First-principles data

Calculations on SZr2 (#194) with r²SCAN (remark: the crystal is unstable) yield a −ΔE for reaction with Mg(s) of 0.08 eV per Mg atom. Calculations on a film of cubic ZrIr3(111) on trigonal gallium arsenate (0001) with r2SCAN+rVV10 (remark: this method failed a lab check: work of separation) yield a work of interfacial separation of 2.03 J m-2. With r2SCAN+rVV10, we obtain for a film of tetragonal molybdenum monoboride (001) on cubic titanium carbide (100) a work of interfacial separation of 4.65 J m-2, a shortest interfacial contact distance of 2.10 Å and a work function of MoB minus that of TiC of 0.196 eV. Calculations on gold(001)/barium oxide (001) with r2SCAN+rVV10 with HSE06 band edges yield an electron injection barrier of 2.51 eV. Calculations on a film of rhombohedral Bi4Te3(10-14) on orthorhombic germanium selenide (100) with r2SCAN+rVV10 yield a work of interfacial separation of 0.329 J m-2, a shortest interfacial contact distance of 3.07 Å and an interface dipole of -0.165 eV. With r²SCAN, we obtain for Mg3MoO6 (#146) a compression modulus of 150 GPa. Calculations on a film of cubic yttrium phosphide (100) on hexagonal scandium diboride (11-20) with r2SCAN+rVV10 yield a work of interfacial separation of 1.70 J m-2, a shortest interfacial contact distance of 2.00 Å and a work function of YP minus that of ScB2 of 0.257 eV. Calculations on a film of cubic LaCd(110) on cubic trichromium silicide (110) with r2SCAN+rVV10 yield a work of interfacial separation of 3.13 J m-2, a shortest interfacial contact distance of 2.42 Å and a work function of LaCd minus that of Cr3Si of -0.840 eV. Calculations on tetragonal Ti5Si4(001) on a tetragonal Ba2ZnN2(001) substrate with r2SCAN+rVV10 with HSE06 band edges (remark: this method failed a lab check: a barrier's change between two metals on one substrate) yield an electron injection barrier of -0.0571 eV and a hole injection barrier of 1.24 eV. With r²SCAN, we obtain for CuBC4N4 (P-43m) a calculated band gap E_g of 3.46 eV. Calculations on an orthorhombic rhodium(III) oxide (010)/rhombohedral lanthanum aluminate (10-14) heterostructure, fit 2 with r2SCAN+rVV10 with HSE06 band edges yield a valence band step from LaAlO3 to Rh2O3 of 1.67 eV and a conduction band step from LaAlO3 to Rh2O3 of -1.01 eV. With r2SCAN+rVV10, we obtain for Fm-3m TiN(100) on I-42d CuGaS2(110) (remark: this method failed a lab check: work of separation) a work of interfacial separation of 0.829 J m-2.